Calculated properties

Q: What does HSE06 hybrid DFT give for a strontium-on-tungsten substitution (Sr_W) in wolframite-type magnesium tungstate (on 1 of 8 sublattice sites)?
A: The lattice constant a is 4.819 Å, the lattice constant b is 5.825 Å, the lattice constant c is 4.963 Å, the mean distance from the doped site to its 6 nearest neighbours is 2.520 Å and the change in volume per atom is 6.221 %.

Q: What does r2SCAN meta-GGA give for a potassium-on-hafnium substitution (K_Hf) in Hf₂Ge [I4/mcm] (on 1 of 16 sublattice sites)?
A: The substitution energy is 5.34 eV.

Q: What does HSE06 hybrid DFT give for the (112̄0) surface of Li₂BaCaP₂ [P3̄m1] (slab thickness = 11.0 Å)?
A: The ionization energy is 3.71 eV.

Task: estimate the OFR2 result for Ti2TaSiGe5 [C2] (remark: doubtful: it includes the strain energy of another functional's geometry).
Answer: energy of formation -0.37 eV/atom

Q: What does HSE06 hybrid DFT give for the (110) surface of Ti₂WAl [Fm3̄m] (slab thickness = 4.5 Å) (remark: doubtful: it includes the strain energy of another functional's geometry)?
A: The surface energy is 2.43 J/m2.

Task: estimate the r2SCAN+rVV10 result for YCoSi [P4/nmm].
Answer: density of states within about 0.2 eV of the Fermi level 0.569 states/eV per atom

Task: estimate the HSEsol+SOC result for the (110) surface of TaNbW₂ [P4/mmm] (slab thickness = 11.3 Å).
Answer: work function 4.89 eV

Q: What does HSE03 give for the (112̄0) surface of NiSiP₂ [P3m1] (slab thickness = 8.6 Å)?
A: The density of states within about 0.2 eV of the Fermi level is 0.259 states/eV per atom.

Q: What does r2SCAN meta-GGA give for BaCaCu₈P₄ [C2/m]?
A: The energy of formation is -0.44 eV/atom.

Q: What does r2SCAN meta-GGA give for a germanium-on-phosphorus substitution (Ge_P) (site 3 of 3) in In₅AlP₆ [C2] (on 1 of 18 sublattice sites)?
A: The substitution energy is 1.91 eV.

Q: What does HISS give for the (010) surface of orthorhombic cadmium stannate (slab thickness = 9.9 Å)?
A: The calculated band gap is 2.98 eV.

Task: estimate the r2SCAN meta-GGA result for neutral interstitial silicon (Siᵢ) in La₃Pt₂Si₄ [C2/m] (27-atom host supercell).
Answer: density of states within about 0.4 eV of the Fermi level 0.502 states/eV per atom